DFT results

Compound; System; Method; Remark; Relative energy (bulk P42/mnm rutile plus free H2O at 0 K taken as zero) [meV per cation]
a free-standing (001) film of 10 cation layers cut from rutile (P42/mnm) GeO2; 2×2 cell, with 8 H2O taken up on each face per 78 Å² cell; r²SCAN on r²SCAN+rVV10 geometries; not checked against measurements; -99.9